Crystal  Space group  System  Method  Remark  Result
beta-Ga2O3  C2/m  Be on Ga's site next to Ge on Ga's site, charge +1, spin 1/2, on the Ga site with 4 O at a mean 1.84 Å and the Ga site with 4 O at a mean 1.84 Å, about C1 symmetry  PBEsol on HSE06 geometries  -  N↑ − N↓ summed over all Be atoms -0.01 electrons; N↑ − N↓ summed over all Ga atoms -0.01 electrons; N↑ − N↓ summed over all Ge atoms 0.00 electrons; N↑ − N↓ summed over all O atoms 1.02 electrons
CH3OH adsorbed on Ru(10-15) precovered with 8.9 O per nm²  -  1.35 nm² cell  rev-vdW-DF2  this method missed its lab check on clean surfaces; the search may have missed a lower arrangement of the layer  adsorption energy, with more negative values meaning stronger binding -1.11 eV; shift in adsorption energy vs. the clean surface (positive if weaker) -0.09 eV
H/Si(100)-(2×1) with one H at each end of every dimer  -  reaction Si-H* + Y(MeCp)3 → Si-Y(MeCp)2* + MeCpH (ligand exchange on a hydrogen-ended surface), in-plane supercell area of 1.18 nm²  transition-state theory on HSE06-D3(BJ)//r²SCAN+rVV10  not checked against measurements; the products lie above the transition state  lg(k/s⁻¹) for passage over the barrier from the adsorbed state at 100 °C -1.9; lg(k/s⁻¹) for passage over the barrier from the adsorbed state at 200 °C 1.1; lg(k/s⁻¹) for passage over the barrier from the adsorbed state at 300 °C 2.9; lg(k/s⁻¹) for passage over the barrier from the adsorbed state at 400 °C 4.3
the reaction Rh(acac)3* → Rh(acac)2* + acac* on Rh(100)  -  acac: acetylacetonate  harmonic transition-state theory on optB88-vdW//rev-vdW-DF2  the same calculation in rev-vdW-DF2 missed its lab check on barriers; DFT didn't follow the whole path  log10 of the forward rate coefficient in s⁻¹ at 200 °C 6.2; log10 of the forward rate coefficient in s⁻¹ at 300 °C 7.4; log10 of the forward rate coefficient in s⁻¹ at 400 °C 8.2; log10(k_rev/s⁻¹) at 300 °C, per site at unit coverages -6.6; log10 of the reactive sticking coefficient at 300 °C 0.0
monoclinic HfO₂(1̄11), initially bare, with O replaced by 2 Br at 0.8 per nm²  -  recoil ejection of HfBr2 from the surface, outward kick normal to the surface on all of HfBr₂ including shared ligands, 5 Hf-O and 3 Br-Hf bonds to the surface, Hf 1.98 Å below the highest atom, A = 1.31 nm², T = 0 K  r²SCAN+rVV10 on r²SCAN geometries  not checked against measurements  frozen-fragment dissociation energy for loss of neutral HfBr₂ 20.12 eV
subsurface interstitial H under the W(110) surface  -  the most weakly bound atom of an adsorbed layer of 10.5 H atoms/nm² (6 per cell), with the others left on the surface, most stable site 2.15 to 4.3 Å deep  RPBE on rescaled rev-vdW-DF2 geometries  the same calculation in rev-vdW-DF2 missed its lab check on pure metals  E_rel with respect to H_ads 1.58 eV
amorphous mixed oxide of indium, gallium and zinc in the atomic proportions 2:3:1  -  In atom (neighbours O at 2.05, 2.05, 2.14, 2.27 and 2.50 Å; nearest metal Ga at 3.12 Å; 2.28 Å from the defect) at an O vacancy (charge +2; the missing O was bonded to 2 In, 1 Ga and 1 Zn; nearest metals In at 2.3 Å, In at 2.6 Å, Zn at 2.7 Å, Ga at 2.7 Å and In at 3.4 Å)  HSE06 on r²SCAN geometries  such values missed their lab check, which had only other elements; a learned potential made the glass  ¹¹⁵In quadrupolar coupling constant C_Q -288 MHz; EFG asymmetry parameter η 0.85
V on Zr's site in amorphous Zr41Si11N48  -  mean over sites  RPBE on r²SCAN geometries  not checked against measurements; a learned potential made the glass; sites were chosen for an easy hop of the host's atom  solute–vacancy binding energy for an adjacent Zr vacancy (positive = attraction) -0.01 eV; energy barrier for hopping into an adjacent Zr vacancy 1.46 eV; vacancy-mechanism activation energy referenced to Zr self-diffusion, ΔE_m − E_b with E_b positive for attraction -0.37 eV